Computed values

optB86b-vdW run on parallel bilayer of CdI2-type ZnBr2 on ZrS2 in AbC CaB stacking, stacking listed bottom to top, anions in uppercase, layers strained to a common in-plane lattice constant (remark: not checked against measurements; sensitive to the choice of valence shells) finished: bilayer energy minus that of the AbC AbC stacking sequence = 64.04 meV per unit cell, vertical distance between the nearest atomic planes of adjacent layers = 3.631 Å
optB86b-vdW run on parallel bilayer of CdI2-type ZnBr2 in AbC CaB stacking, site letters run upward through the stack, cations lowercase and anions uppercase (remark: not checked against measurements; sensitive to the choice of valence shells) finished: bilayer energy minus that of the AbC AbC stacking sequence = 57.10 meV per unit cell, vertical distance between the nearest atomic planes of adjacent layers = 3.797 Å
HSE06-D3(BJ) on r²SCAN+rVV10 geometries run on a bilayer of SnSSe (S-Sn-Se from the bottom) in AbC BcA stacking, sites lettered from the bottom, anions in capitals (remark: not checked against measurements; sensitive to the layer spacing, which this method didn't relax) finished: bilayer energy minus that of the AbC AbC stacking sequence = 21.37 meV per unit cell
HSE06-D3(BJ) on r²SCAN+rVV10 geometries run on parallel bilayer of CdI2-type ZnCl2 on PtS2 in AbC CaB stacking, stacking listed bottom to top, anions in uppercase, layers strained to a common in-plane lattice constant (remark: not checked against measurements; sensitive to the layer spacing, which this method didn't relax) finished: bilayer energy minus that of the AbC AbC stacking sequence = 82.84 meV per unit cell
r²SCAN+rVV10 run on HfSSe/SnS2 stack with the upper layer slid 7/12 of the long diagonal away from AbC CaB stacking, HfSSe uppermost in S-Hf-Se order from the bottom, commensurate cell strained to a common lattice, A/B/C lettering from the lowest plane up, upper case for anions, AbC AbC at a shift of 1/3 (remark: not checked against measurements) finished: bilayer energy minus that of the AbC AbC stacking sequence = 17.81 meV per unit cell, vertical distance between the nearest atomic planes of adjacent layers = 3.167 Å, ΔV (top vacuum − bottom vacuum) = -6.8 mV
r²SCAN+rVV10 run on a parallel bilayer of MgBr2 on SnSe2 with its upper layer shifted 1/6 of the cell's long diagonal from AbC CaB stacking, sites lettered from the bottom, anions in capitals, strained to a common lattice, AbC AbC is at 1/3 (remark: not checked against measurements) finished: bilayer energy minus that of the AbC AbC stacking sequence = 37.17 meV per unit cell, vertical distance between the nearest atomic planes of adjacent layers = 3.643 Å, ΔV (top vacuum − bottom vacuum) = 70.4 mV
LDA run on bilayer with ZrS2 below and ZrSSe above, AbC CaB stacking, ZrSSe layered S-Zr-Se from the bottom, stacking listed bottom to top, anions in uppercase, layers strained to a common in-plane lattice constant (remark: not checked against measurements) finished: bilayer energy minus that of the AbC AbC stacking sequence = 67.74 meV per unit cell, vertical distance between the nearest atomic planes of adjacent layers = 3.297 Å, ΔV (top vacuum − bottom vacuum) = -45.7 mV